With HSE06+D3, we obtain for CuAu4Sb4P8F47 in P1 a net magnetic moment of 0.0 μB/atom.
Calculations on ScBiSr$_2$O$_6$ in P2$_1$/c with r2SCAN+rVV10 yield a formation energy of -2.8 eV/atom.
With r2SCAN+rVV10, we obtain for Mg4ZnSe5 in I-4 a net magnetic moment of 0.0 μB/atom.
With HSEsol, we obtain for Hf$_2$Al$_2$Y$_2$LuLiO$_{12}$ in I-42d a formation energy of -3.5 eV/atom.
With DFT (r2SCAN), we obtain for Ir$_3$Os$_5$W$_5$Ti$_3$Li$_3$Si$_8$ in Amm2 a formation energy of -0.5 eV/atom.
Calculations on Nb$_2$N$_3$ in P-4m2 with DFT (PBEsol) yield a formation energy of -1.1 eV/atom.
With r2SCAN+rVV10, we obtain for Y$_2$O$_5$ in P1 a formation energy of -2.6 eV/atom.
With DFT (r2SCAN), we obtain for a (100)-oriented surface of cadmium metaborate in I-4 a surface energy of 0.7 J/m2.